CrCo2PdN in P4/mmm, no. 123 by DFT-PBEsol → cell volume per atom 10.7 A^3/atom